First-principles data

DFT-LDA predicts that Sn [Ia-3] has a wavenumber of the lowest-lying optical phonon at the Brillouin zone centre (negative if imaginary) of 41.44 cm^-1. PET-OMat-S (machine-learned potential) predicts that IrMoNi₂Si₄ [No. 6] has a wavenumber of the lowest-lying optical phonon at the Brillouin zone centre (negative if imaginary) of 114.2 cm^-1. DFT (PBE) predicts that a 2D form of BSb (remark: doubtful) has a wavenumber of the lowest-lying optical phonon at the Brillouin zone centre (negative if imaginary) of 76.04 cm^-1. DFT (PBE) gives Ge₃Sn [No. 164] (+1.6% biaxial strain in (0001), no Poisson relaxation) a wavenumber of the lowest-lying optical phonon at the Brillouin zone centre (negative if imaginary) of 37.79 cm^-1. r2SCAN meta-GGA predicts that K₂TaNbO₆ [No. 225] has a wavenumber of the lowest-lying optical phonon at the Brillouin zone centre (negative if imaginary) of -138.1 cm^-1, a relative permittivity εr (electronic contribution, averaged over directions) of 5.309, a directionally averaged long-wavelength refractive index of 2.304 and a linear birefringence (e-ray index minus o-ray index) of 0.000. Experiment gives KTa0.5Nb0.5O3 (alloy) a refractive index of 2.275 (film, at 488 nm). DFT-LDA predicts that ZrTe₂ [No. 164] (+2% equibiaxial strain in (0001)) has a wavenumber of the lowest-lying optical phonon at the Brillouin zone centre (negative if imaginary) of 103.5 cm^-1. MACE-MPA-0 (machine-learned potential) gives Ti₄In₂CO [No. 164] a wavenumber of the lowest-lying optical phonon at the Brillouin zone centre (negative if imaginary) of 60.14 cm^-1. r2SCAN meta-GGA gives a sheet of TaSe2 a wavenumber of the lowest-lying optical phonon at the Brillouin zone centre (negative if imaginary) of 146.5 cm^-1. PET-MAD-S 1.6 (machine-learned potential) gives Sn₄S₄SeTe₃ [No. 160] a wavenumber of the lowest-lying optical phonon at the Brillouin zone centre (negative if imaginary) of 46.83 cm^-1. DFT (PBEsol) predicts that LuInGa2O6 [P-3m1] (on the lattice of ScInGa2O6) has a wavenumber of the lowest-lying optical phonon at the Brillouin zone centre (negative if imaginary) of 78.00 cm^-1, a relative permittivity εr (electronic contribution, averaged over directions) of 4.269, a directionally averaged long-wavelength refractive index of 2.066 and a linear birefringence (e-ray index minus o-ray index) of -0.007. GFN1-xTB (tight binding) gives In₄NPAs₂ [No. 82] a wavenumber of the lowest-lying optical phonon at the Brillouin zone centre (negative if imaginary) of 26.10 cm^-1. Stillinger-Weber (force field) predicts that Zn₄SSeTe₂ [No. 156] has a wavenumber of the lowest-lying optical phonon at the Brillouin zone centre (negative if imaginary) of 48.80 cm^-1. SevenNet-0 (machine-learned potential) predicts that ScIn₂AlO₆ [No. 146] has a wavenumber of the lowest-lying optical phonon at the Brillouin zone centre (negative if imaginary) of 133.8 cm^-1. optB88-vdW predicts that CdI2-type HfSe₂ (+0.75% [112̄0]/[0001] shear strain) has a wavenumber of the lowest-lying optical phonon at the Brillouin zone centre (negative if imaginary) of 95.90 cm^-1. PET-OMAD-S (machine-learned potential) predicts that a 2D form of ScSbSeTe₂ has a wavenumber of the lowest-lying optical phonon at the Brillouin zone centre (negative if imaginary) of 45.05 cm^-1. PET-OMat-S (machine-learned potential) predicts that HfRuN₂ [No. 123] has a wavenumber of the lowest-lying optical phonon at the Brillouin zone centre (negative if imaginary) of -128.0 cm^-1. PET-OMat-S (machine-learned potential) gives Al₄P₃Sb [No. 8] a wavenumber of the lowest-lying optical phonon at the Brillouin zone centre (negative if imaginary) of 65.45 cm^-1. DFT (PBE) predicts that Pb₂CGe [No. 160] has a wavenumber of the lowest-lying optical phonon at the Brillouin zone centre (negative if imaginary) of 39.97 cm^-1. EAM (force field) predicts that Co₃Pt₃Fe₂ [No. 160] has a wavenumber of the lowest-lying optical phonon at the Brillouin zone centre (negative if imaginary) of 34.53 cm^-1. GFN1-xTB (tight binding) predicts that In₃P₂As [No. 25] has a wavenumber of the lowest-lying optical phonon at the Brillouin zone centre (negative if imaginary) of 33.61 cm^-1. DFT (PBE) predicts that CuBr-V has a wavenumber of the lowest-lying optical phonon at the Brillouin zone centre (negative if imaginary) of 42.08 cm^-1. MACE-MPA-0 (machine-learned potential) predicts that ZrCrN₂ [No. 164] (remark: not the ground state) has a wavenumber of the lowest-lying optical phonon at the Brillouin zone centre (negative if imaginary) of 114.8 cm^-1. DFT (PBEsol) gives Sc2GaAlO6 [R3] a wavenumber of the lowest-lying optical phonon at the Brillouin zone centre (negative if imaginary) of 180.7 cm^-1. PET-OMat-S+D3(BJ) (machine-learned potential) gives CuInF4 [C2/m] (-2.4% biaxial strain in the (001) plane, other dimensions held) a wavenumber of the lowest-lying optical phonon at the Brillouin zone centre (negative if imaginary) of -43.60 cm^-1. DFT (PBE) predicts that Pd₂Au [No. 71] (+4.5% [100]/[010] shear strain) has a wavenumber of the lowest-lying optical phonon at the Brillouin zone centre (negative if imaginary) of 92.77 cm^-1. DFT (PBE) gives BeZnS₂ [No. 156] (+1.5% equibiaxial strain in (0001)) a wavenumber of the lowest-lying optical phonon at the Brillouin zone centre (negative if imaginary) of 112.8 cm^-1 and a relative permittivity εr (electronic contribution, averaged over directions) of 5.505. DFT (PBEsol) predicts that rock-salt ZrN [Fm-3m] (+1.2% biaxial strain in the (001) plane) has a wavenumber of the lowest-lying optical phonon at the Brillouin zone centre (negative if imaginary) of 467.0 cm^-1. PET-OMAD-S (machine-learned potential) gives As3SbSeTe5 [Cm] a wavenumber of the lowest-lying optical phonon at the Brillouin zone centre (negative if imaginary) of 37.51 cm^-1. PET-OMAD-S (machine-learned potential) predicts that TiW [No. 65] (+1% equibiaxial strain in (010)) has a wavenumber of the lowest-lying optical phonon at the Brillouin zone centre (negative if imaginary) of 126.1 cm^-1. DFT (PBE) gives YbMg2Bi2 [P-3m1] a wavenumber of the lowest-lying optical phonon at the Brillouin zone centre (negative if imaginary) of 56.67 cm^-1. DFT (PBEsol) predicts that CdHgTe2 [P-4m2] (+1% uniaxial strain along [100]) has a wavenumber of the lowest-lying optical phonon at the Brillouin zone centre (negative if imaginary) of 24.77 cm^-1. GFN1-xTB (tight binding) predicts that Ge₃Si₅ [No. 25] has a wavenumber of the lowest-lying optical phonon at the Brillouin zone centre (negative if imaginary) of 70.15 cm^-1.